Calculated properties

Formula, Space group, System, Functional, Result
tetragonal ScRh2Sn, "P4/mmm, #123", -, r²SCAN, average DOS within approximately ±0.4 eV of the Fermi level 0.548 states/eV per atom; G_VRH 61.14 GPa; Young's modulus (Voigt–Reuss–Hill average) 163.5 GPa; elastic modulus C11 229.8 GPa; elastic modulus C12 136.5 GPa; elastic modulus C13 138.8 GPa
rhombohedral HfTaVC2(11-20), "R3m, #160", 6.2 Å film, HSE, computed Eg 0.00 eV
rhombohedral Sc2Pt3Al, "R-3m, #166", "neutral interstitial O, 24-atom cell", r2SCAN+rVV10, average DOS within approximately ±0.4 eV of the Fermi level 0.426 states/eV per atom
Na4OI2, I4/mmm, "(100) surface, 4.6 Å film", r²SCAN, computed Eg^dir 2.731 eV